Calculated properties

[r2SCAN+rVV10] CuY5Te4 (space group I4/m): elastic modulus c16 = 13.2 GPa
[r²SCAN] PtScSi (space group P-62m): E_f = -1.22 eV per atom
[r²SCAN] GdZnAlGe2 (space group P3m1): atomic volume = 20.7 Å³/atom
[r2SCAN+rVV10] C18H12BeN2O2S2 (space group Aea2): 2p orbital population per N atom (occupied states) = 3.5, centroid of the occupied N 2p PDOS (E_VBM = 0) = -5.46 eV, 1s orbital population per H atom (occupied states) = 0.7, centroid of the occupied H 1s PDOS (E_VBM = 0) = -6.38 eV, 2p orbital population per C atom (occupied states) = 2.8, centroid of the occupied C 2p PDOS (E_VBM = 0) = -5.22 eV
[r²SCAN] Ga2Rh2Sr (space group P4/nmm): Im ε_inter at ħω = 0.5 eV = 79, Im ε_inter at ħω = 0.75 eV = 52, Im ε_inter at ħω = 1 eV = 33, Im ε_inter at ħω = 1.25 eV = 33, Im ε_inter at ħω = 1.5 eV = 27, Im ε_inter at ħω = 2 eV = 17
[r2SCAN+rVV10 shifted to the HSE06 gap] LuTeCl (space group Pmmn): refractive index in the long-wavelength limit = 2.39, optical dielectric constant = 5.71, RI at 589 nm = 2.60, birefringence in the long-wavelength limit = 0.387, birefringence at 589 nm = 0.567, optical absorption edge at 1 μm⁻¹ (direct transitions only) = 2.88 eV
[r²SCAN] NiIr2F9 (space group P321): mean Ni spin magnetic moment including the spin polarization it induces = 1 Bohr magnetons
[r²SCAN] BeCoNpP2 (space group I-4m2): abs(CQ) for Be = 0.141 MHz, highest zero-field quadrupole resonance frequency of the Be nuclei = 0.072 MHz, phosphorus electric field gradient (Vzz) = 3.08 ×10²¹ V/m², EFG asymmetry (P) = 0.65
[r2SCAN+rVV10] C14H10FNO2 (space group P-1): electron effective mass = 2.30 mₑ
[r²SCAN] Al2PtIrFe2Ti2 (space group P-4m2): mean Bader atomic volume of titanium = 8.9 Å^3, mean Bader atomic volume of iron = 14.4 Å^3, mean Bader atomic volume of iridium = 25.5 Å^3, mean Bader atomic volume of platinum = 24.9 Å^3, mean Bader atomic volume of aluminum = 5.7 Å^3
[r²SCAN] BiLi2S3 (space group P-1): dNN(S–S) = 2.11 Å, shortest Li–S bond length = 2.41 Å, shortest Bi–S bond length = 2.56 Å
[r²SCAN] Ga2Zn9Ca3 (space group Immm): hyperbolic window width = 0.00 eV, average interband ε₂ between 800 and 2500 nm = 54
[r²SCAN] Zn3MgSr2 (space group Fmmm): computed band-gap energy = 0.00 eV
[r²SCAN] Sr3LuIrO6 (space group R-3c): computed direct band gap = 2.82 eV, computed electronic band gap Eg with SOC included = 2.71 eV
[r2SCAN+rVV10] SnICl (space group Pnma): chlorine electric field gradient (Vzz) = 7.22 ×10²¹ V/m², EFG asymmetry (Cl) = 0.03, abs(CQ) for Cl = 14.3 MHz, highest zero-field quadrupole resonance frequency of the Cl nuclei = 7.13 MHz
[r²SCAN] Ga5RuMg (space group P4/mmm): dNN(Ga–Ga) = 2.53 Å, shortest Ru–Ga bond length = 2.58 Å, shortest Mg–Ga bond length = 2.79 Å
[r²SCAN] In2AgMg2 (space group Amm2): reflectance trough wavelength = 690 nm, reflectivity at the dip = 77 %
[r2SCAN+U shifted to the HSE06 gap] CrGaSbO6 (space group P4_2nm): refractive index in the long-wavelength limit = 2.25, optical dielectric constant = 5.06, RI at 589 nm = 2.46, birefringence in the long-wavelength limit = 0.058, birefringence at 589 nm = 0.058, optical absorption edge at 1 μm⁻¹ (direct transitions only) = 2.35 eV
[r²SCAN] CuNi4Fe (space group Pmmm): g(EF) = 1.16 per eV per atom
[r²SCAN] La2Pt4Al3Sn (space group P-4m2): mean Bader charge on lanthanum atoms = 1.66 e, mean Bader charge on platinum atoms = -2.26 e, mean Bader charge on aluminum atoms = 1.79 e, mean Bader charge on tin atoms = 0.37 e
[r²SCAN] MnW4V5 (space group P4/mmm): CIE 1976 lightness = 79, CIELAB a* (+ red, − green) = 0.00, CIE b* = 2, chroma (C*ab) = 2
[r2SCAN+rVV10] InLa4Te3 (space group I4/mmm) (remark: metallic, and in good metals electrons carry most of the heat): ratio of bulk modulus to shear modulus = 1.94, vl = 3.83 km/s, shear sound velocity = 2.12 km/s, average sound velocity = 2.36 km/s, T_Debye = 216 K, glass limit of κ_lat = 0.43 W m⁻¹ K⁻¹
[r²SCAN] Ru4YSb12 (space group Im-3): 5p orbital population per Sb atom (occupied states) = 3.2, occupied Sb 5p band centre relative to EF = -2.79 eV
[r²SCAN] OsBa2O6 (space group Fm-3m): E_above_hull = 42 meV per atom, cohesive energy (E_coh) = 5.33 eV per atom, theoretical density = 6.73 g/cm3, formation energy per atom including spin-orbit coupling = -2.081 eV per atom